Simulation summary

BaLaCuNiO5 [P4/mmm]
functional: r2SCAN
density: 6.80 g/cm³
energy above competing phases: 72 meV/atom
cohesive energy: 5.34 eV/atom
states at Fermi level: 0.15 per eV per atom

V2Sc3F15 [Pmm2]
functional: r2SCAN+U
density: 2.67 g/cm³
energy above competing phases: 16 meV/atom

Li5Ca3MnN6 [P21/m]
functional: r2SCAN
density: 2.75 g/cm³
energy above competing phases: 13 meV/atom
cohesive energy: 3.84 eV/atom

Ga2Ni7Ta3 [P-3m1], non-spin-polarized
functional: r2SCAN
density: 11.91 g/cm³
cohesive energy: 5.49 eV/atom
states at Fermi level: 0.543 per eV per atom

NbBaO2N [Pmc21]
functional: r2SCAN+rVV10
density: 6.46 g/cm³
cohesive energy: 6.51 eV/atom

Pd3Ni2Co3Mn8 [Pm-3m]
functional: r2SCAN
density: 8.29 g/cm³
cohesive energy: 4.13 eV/atom
states at Fermi level: 0.189 per eV per atom

Rb4Cu4Br11 [P4/mmm]
functional: r2SCAN+rVV10
density: 4.60 g/cm³
energy above competing phases: 3 meV/atom
cohesive energy: 2.99 eV/atom
states at Fermi level: 0.20 per eV per atom

PbRh3CsS2 [R-3m]
functional: r2SCAN
density: 6.36 g/cm³
cohesive energy: 4.13 eV/atom
states at Fermi level: 0.59 per eV per atom